trigonal In2Al4As3P3 (P3m1) / r2SCAN (remark: doubtful: it includes the strain energy of another functional's geometry) / mixing enthalpy with respect to P3m1 InAl2As3 and P3m1 InAl2P3: 15.63 meV atom⁻¹